Computed values

CdMo6Se8 [R-3], (10-11) surface by r²SCAN (remark: on (10−11), C next to Cd, O to Mo) -> activation barrier E_a for CO2(ads) dissociation calculated with the r2SCAN functional 1.97 eV, CO2 dissociation barrier starting from the gas-phase molecule at the r2SCAN level 1.608 eV, transition-state energy E_TS for dissociative adsorption of CO2 (r²SCAN) 1.61 eV
NiRhAs [P4/nmm], (111) surface by r²SCAN (remark: on (111), C next to Rh, O to Ni) -> activation barrier E_a for CO2(ads) dissociation calculated with the r2SCAN functional 1.14 eV, CO2 dissociation barrier starting from the gas-phase molecule at the r2SCAN level 1.023 eV, transition-state energy E_TS for dissociative adsorption of CO2 (r²SCAN) 1.02 eV
TaSiAs [No. 129], (001) slab by r²SCAN (remark: on (001), C next to Ta, O to As) -> activation barrier E_a for CO2(ads) dissociation calculated with the r2SCAN functional 2.36 eV, CO2 dissociation barrier starting from the gas-phase molecule at the r2SCAN level 2.256 eV, transition-state energy E_TS for dissociative adsorption of CO2 (r²SCAN) 2.26 eV
CaZn10Al2 [Fmmm], (111) surface by r²SCAN (remark: on the first side of (111), C next to Zn, O to Al and Ca) -> activation barrier E_a for CO2(ads) dissociation calculated with the r2SCAN functional 0.22 eV